{"compound": "γ′-trinickel aluminide", "system": "(111)-oriented surface", "method": "PET-MAD, on structures that it relaxed and DFT didn't", "remark": "on (111), O next to Al, H to Al and Ni", "activation energy for dissociative chemisorption of H2O(g) (ML potential energies and geometries) [eV]": 0.10, "ΔE‡(H2O* dissociation, MLIP//MLIP) [eV]": 0.49, "H2O dissociation TS energy from a machine-learning potential on structures it optimized [eV]": 0.10}